| crystal | space group | system | functional | remark | result |
|---|---|---|---|---|---|
| diamond-cubic germanium | - | Ag at a substitutional site (Ag_Ge), at the measured lattice, charge -2, spin 1/2, about Cs symmetry, nucleus: Ge with 3 Ge at 2.43 to 2.45 Å and 1 Ag at 2.48 Å, with the most spin | r2SCAN on HSE06 geometries | probably depends on the cell's size; sensitive to the k-mesh | site spin magnetisation (Voronoi-cell integration) 0.211 electrons |
| m-hafnium oxide | - | Pb atom occupying a Hf lattice site (Pb_Hf), charge -1, spin 1/2, about C1 symmetry, nucleus: Hf with 7 O at 1.99 to 2.25 Å, 3.93 Å from the atom with the most spin | PBEsol on HSE06 geometries | this charge is never the stable one | site spin magnetisation (Voronoi-cell integration) 0.009 electrons |
| zinc-blende GaAs | F-43m | Ga on As's site next to O on As's site, charge 0, spin 1/2, about C1 symmetry, nucleus: Ga with 3 As at 2.46 to 2.50 Å and 1 Ga at 2.49 Å, 2.49 Å from the atom with the most spin | HSE06 hybrid DFT | - | site spin magnetisation (Voronoi-cell integration) 0.087 electrons; s-projected spin magnetization within the atom's PAW sphere 0.020 electrons; p contribution to the site's PAW-sphere spin magnetisation 0.055 electrons; d-orbital spin population in the atom's PAW sphere 0.007 electrons |
| diamond cubic silicon | - | C-In pair (C_Si–In_Si), charge 0, spin 1/2, about Cs symmetry, nucleus: Si with 4 Si at 2.36 Å, 3.78 Å from the atom with the most spin, mean of 2 alike, the higher in isotropic coupling's size of 2 such | PBEsol on HSE06 geometries | the cell is far too small for this state | site spin magnetisation (Voronoi-cell integration) 0.018 electrons |
| 4H-silicon carbide | P63mc | Rh at an interstitial site (Rh_i), 4H polytype, charge +2, spin 1/2, about Cs symmetry, nucleus: Si with 4 C at 1.87 to 1.90 Å, 4.02 Å from the atom with the most spin, mean of 2 alike | r2SCAN on HSE06 geometries | - | site spin magnetisation (Voronoi-cell integration) 0.007 electrons |
| ordered Hf0.5Zr0.5O2 | Pc | S atom occupying an O lattice site (S_O), polar orthorhombic phase, Hf and Zr in alternate (001) planes, charge -1, spin 1/2, on the O site with 1 Hf and 2 Zr at a mean 2.11 Å, about C1 symmetry, nucleus: Zr with 6 O at 2.10 to 2.38 Å and 1 S at 2.37 Å, with the most spin | PBEsol on HSE06 geometries | - | site spin magnetisation (Voronoi-cell integration) 0.302 electrons |
| beta-silicon nitride | - | vanadium atom occupying a Si lattice site, charge -1, spin 1, about Cs symmetry, nucleus: V with 4 N at 1.88 to 1.94 Å, part of the defect and with the most spin | PBEsol on HSE06 geometries | - | site spin magnetisation (Voronoi-cell integration) 1.709 electrons |
| cubic yttrium oxide | Ia-3 | Al atom occupying an Y lattice site (Al_Y), charge -1, spin 1/2, on the Y site with 6 O at a mean 2.28 Å, about C1 symmetry, nucleus: Y with 6 O at 2.22 to 2.38 Å, 3.83 Å from the atom with the most spin | r2SCAN on HSE06 geometries | - | site spin magnetisation (Voronoi-cell integration) 0.095 electrons |